First-principles data

PBEsol+D3(BJ) run on Sr4GeTeI2 (P2/m, monoclinic), under uniaxial strain of +1.5% in the [100] direction finished: strain-induced change in total energy = 0.863 meV per atom, stress along the uniaxial loading direction (positive for tension) = 0.610 GPa
DFT (PBEsol) run on hexagonal Mn3Ge (P63/mmc), +2.4% biaxial strain in the (0001) plane, other dimensions held finished: total magnetic moment per atom = 1.18 μB per atom [observed: unstrained Mn3Ge (D0_22, I4/mmm): saturation moment per atom = 0.23 μB (298 K, composition Mn3.4Ge)]
r2SCAN+D4 run on K3NaCl4 (Cmmm) finished: electron effective mass m* = 0.44 mₑ
DFT (r2SCAN) run on SnCd3SeTe3 (R3m, rhombohedral) finished: electronic density of states near the Fermi level (within about 0.2 eV) = 0.144 states/eV per atom